DFT results

Task: estimate the MACE-MPA-0 (machine-learned potential) result for a two-dimensional crystal of ordered W<sub>0.5</sub>Mo<sub>0.5</sub>Se<sub>0.5</sub>STe<sub>0.5</sub>.
Answer: energy of mixing from WMoS3Te and WMoSe3Te as such sheets 6.667 meV/atom